First-principles data

We ran PET-OMAD-S (machine-learned potential) on SnF2 in P41212 (started as P212121) and found that its E − E(P41212) is 0.00 meV per atom.
We ran rSCAN on rutile-type SiO2 (remark: doubtful: it includes the strain energy of another functional's geometry) and found that its E − E(P41212) is 114.6 meV per atom.